Calculations on the reaction O-H* + Ru(dmpd)2 → O-Ru(dmpd)* + Hdmpd (Ru(dmpd)2 = bis(2,4-dimethylpentadienyl)ruthenium) at a full inhibitor layer of (dimethylamino)trimethylsilane (bound by SiMe3(NMe2) + H* → SiC3H9* + C2H7N; 0.7 per nm²) on methylated a-SiO2 slab modeling SiOCH, bearing 2.8 Si-CH3 groups and 1.4 OH groups per nm² (1.45 nm² cell, gas at 10 Pa) with transition-state theory on HSE06-D3(BJ)//r²SCAN+rVV10 (remark: not checked against measurements; one patch of a glass that a learned potential made; the slab may have a lower form; with estimated vibrations) yield a log10 of the net turnover frequency in s⁻¹ at 150 °C, neglecting competing reactions of -13.3, a log10 of the net turnover frequency in s⁻¹ at 250 °C, neglecting competing reactions of -11.0 and a log10 of the net turnover frequency in s⁻¹ at 350 °C, neglecting competing reactions of -9.4.